DFT results

Task: estimate the hybrid DFT (HSE06) result for CuPtNi2Al2 (Amm2) (+1.6% uniaxial strain along [001], other dimensions held).
Answer: DOS within ~0.2 eV of E_F 0.301 states/eV per atom, strain-induced change in total energy 2.351 meV atom⁻¹ and uniaxial normal stress (compression negative) 3.583 GPa